DFT results

crystal; symmetry; theory; remark; result; experimental value
BaCdGaNaS4; I-4, tetragonal; r2SCAN meta-GGA; -; "density 3.96 g/cm³; energy above competing phases 14 meV/atom; cohesive energy 3.73 eV/atom"; -
O3W; P2_1/c, monoclinic; DD-r2SCANH with spin-orbit coupling; -; calculated band gap 3.56 eV; O3W (phase not stated): band gap = 2.8 eV (indirect, approximate)
Sn3W2O9; P213; r2SCAN meta-GGA; -; volume 21.3 Å³ per atom; -
ordered Ge0.8Si0.2; P4_12_12, tetragonal; HSE06 hybrid DFT; -; calculated band gap 1.86 eV; Ge0.8Si0.2 (alloy, Fd-3m): band gap = 0.86 eV (single crystal)
Ba7O16; I4/mmm, tetragonal; r2SCAN+rVV10; -; bulk modulus 65 GPa; -
HfOS; Pnma, orthorhombic; r2SCAN+rVV10; -; "shear modulus 70 GPa; Young's modulus 173 GPa"; -
CoMoTeO6; P21212; r2SCAN+U+rVV10; without scattering by spins; "mean lattice thermal conductivity with one isotope of each element at 300 K by the Boltzmann equation in r2SCAN+U 2.62 W/(m K); lattice thermal conductivity in its best direction at 300 K by the Boltzmann equation in r2SCAN+U 3.55 W/(m K)"; -
GdO3Ta; Amm2, orthorhombic; HSE06 hybrid DFT; -; net magnetic moment 0.00 μB per atom; -